First-principles data

Compound	System	Theory	Remark	Result
low-cristobalite SiO2(101) carrying 4.9 single (Q³) SiOH groups per 100 Å²	reaction O-WF5* + tBuOH → O-WF4(OtBu)* + HF (co-reactant's ligand exchange; following O-H* + WF6 → O-WF5* + HF; the grafted W is bonded to one O of the surface), lateral cell size 1.63 nm²	r2SCAN+rVV10	this method missed its lab check on barriers; a higher saddle may lie on the way	activation barrier (from the adsorbed state) 1.06 eV; transition-state energy (relative to the separated reactants) 0.05 eV; reverse barrier (from the adsorbed products) 0.71 eV
otherwise clean Ge(001)-2×1	reaction GeCl3* → GeCl2* + Cl* (decomposition of an adsorbed fragment; the group's Cl moves to a surface Ge atom that is two bonds from its site, and its Ge atom bonds to a surface Ge atom that is two bonds from its site) at the two atoms of one dimer (Ge-GeCl3 and Ge-Cl), 2.56 nm² cell	HSE06-D3(BJ)//r2SCAN+rVV10	r2SCAN+rVV10 missed its lab check on barriers; a higher saddle may lie on the way; a state with two lone dangling bonds may have a lower, spin-polarized form; other bonds change too	activation barrier 1.05 eV; reverse barrier 1.04 eV